| Crystal | Space group | Theory | Remark | Excess enthalpy over a mechanical mixture of C2/m Sc4InN5 and C2/m Sc4AlN5 [meV atom⁻¹] |
|---|---|---|---|---|
| Sc8AlInN10 | P-1 | HSE06 | doubtful: it includes the strain energy of another functional's geometry | 6.509 |